DFT results

the gas-phase reaction HN(CH3)2 + Si(OH)(OSiH3)3 → H2O + Si(OSiH3)3(N(CH3)2), second reactant: a molecular model of a lone silanol; surface modeled: silica
functional: ωB97X-D3(BJ)
entropy of the singlet transition state for step 1 of 2 relative to the separated reactants at 298 K and 1 bar: -233.3 J/(mol K)
zero-point correction to the barrier measured from the separated reactants for step 1 of 2 on the singlet pathway: 13.3 kJ/mol

gas-phase ligand exchange Ir(acac)(CO)2 + Al(CH3)2Cl → IrCl(CO)2 + Al(acac)(CH3)2, acac: acetylacetonate
functional: ωB97X-D3(BJ)
entropy of the singlet transition state for step 2 of 2 relative to the separated reactants at 298 K and 1 bar: -196.8 J/(mol K)
zero-point correction to the barrier measured from the separated reactants for step 2 of 2 on the singlet pathway: 4.0 kJ/mol

IrCl₃ + SiH₄ → IrH(SiH₃)Cl₃ (gas phase, oxidative addition)
functional: ωB97X-D3(BJ)
remark: spin-contaminated
entropy of the singlet transition state for step 2 of 2 relative to the separated reactants at 298 K and 1 bar: -155.3 J/(mol K)
zero-point correction to the barrier measured from the separated reactants for step 2 of 2 on the singlet pathway: 8.8 kJ/mol

gas-phase silylation Ir(CH2CHCHCH2)Cp + SiH4 → Ir(CH2CHCHCH2)(SiH3) + CpH
functional: ωB97X-D3(BJ)
entropy of the singlet transition state for step 1 of 2 relative to the separated reactants at 298 K and 1 bar: -137.0 J/(mol K)
zero-point correction to the barrier measured from the separated reactants for step 1 of 2 on the singlet pathway: 4.0 kJ/mol

gas-phase oxidative addition Rh(EtCp) + H2 → RhH2(EtCp)
functional: ωB97X-D3(BJ)
transition-state entropy at 298 K and 1 bar (relative to the separated reactants, triplet path, step 2 of 2): -113.1 J/(mol K)
zero-point contribution to the transition-state enthalpy (relative to the separated reactants, triplet path, step 2 of 2): 7.4 kJ/mol

gas-phase protolysis Si(CH3)3(N(CH3)2) + HI → SiI(CH3)3 + HN(CH3)2
functional: ωB97X-D3(BJ)
entropy of the singlet transition state for step 2 of 2 relative to the separated reactants at 298 K and 1 bar: -172.0 J/(mol K)
zero-point correction to the barrier measured from the separated reactants for step 2 of 2 on the singlet pathway: 26.8 kJ/mol

gas-phase ligand exchange between Ir(CH₂CHCH₂)(CO)₃ and Si₂H₆ to form IrH(CO)₃ and CH₂CHCH₂SiH₂SiH₃
functional: ωB97X-D3(BJ)
entropy of the singlet transition state for step 2 of 2 relative to the separated reactants at 298 K and 1 bar: -161.4 J/(mol K)
zero-point correction to the barrier measured from the separated reactants for step 2 of 2 on the singlet pathway: 3.7 kJ/mol

the gas-phase ligand exchange VCl4 + Al(CH3)3 → V(CH3)Cl3 + Al(CH3)2Cl
functional: ωB97X-D3(BJ)
transition-state entropy at 298 K and 1 bar (relative to the separated reactants, doublet path): -179.2 J/(mol K)
zero-point contribution to the transition-state enthalpy (relative to the separated reactants, doublet path): 5.6 kJ/mol

the gas-phase silylation RhCp(CO)2 + SiH4 → Rh(SiH3)(CO)2 + CpH
functional: ωB97X-D3(BJ)
entropy of the singlet transition state for step 2 of 2 relative to the separated reactants at 298 K and 1 bar: -136.5 J/(mol K)
zero-point correction to the barrier measured from the separated reactants for step 2 of 2 on the singlet pathway: -1.7 kJ/mol

the gas-phase ligand exchange Ir(acac)(CO)2 + AlCl3 → IrCl(CO)2 + Al(acac)Cl2, acac: acetylacetonate
functional: ωB97X-D3(BJ)
entropy of the singlet transition state for step 1 of 2 relative to the separated reactants at 298 K and 1 bar: -180.3 J/(mol K)
zero-point correction to the barrier measured from the separated reactants for step 1 of 2 on the singlet pathway: 2.0 kJ/mol

oxidative addition reaction [Rh(acac)] + H₂ → [RhH₂(acac)] in the gas phase, acac: acetylacetonate
functional: ωB97X-D3(BJ)
remark: a ground state's spin is unsure
entropy of the singlet transition state for step 2 of 2 relative to the separated reactants at 298 K and 1 bar: -119.8 J/(mol K)
zero-point correction to the barrier measured from the separated reactants for step 2 of 2 on the singlet pathway: 9.4 kJ/mol

gas-phase ligand exchange Cu(iPr-amd) + Al(CH3)2Cl → CuCl + Al(iPr-amd)(CH3)2, iPr-amd: N,N'-diisopropylacetamidinate
functional: ωB97X-D3(BJ)
entropy of the singlet transition state for step 2 of 2 relative to the separated reactants at 298 K and 1 bar: -220.0 J/(mol K)
zero-point correction to the barrier measured from the separated reactants for step 2 of 2 on the singlet pathway: 10.6 kJ/mol